{"formula": "GePdTi", "sg": "P6̄m2", "xc": "SevenNet-0 (machine-learned potential)", "bulk elastic modulus [GPa]": 135}